When 6.25 cat.% La + 6.25 cat.% Sc co-doped tetragonal ZrO2 (P42/nmc) with compensating O vacancies on 3.12% of O sites (cell and ions relaxed to zero stress, single Zr28La2Sc2O62 SQS cell) is calculated with r²SCAN+rVV10 (remark: the tetragonal cell is distorted, and is tetragonal only on average; the cell is held, and may deform if free), the effective polar optical phonon frequency is 172 cm^-1.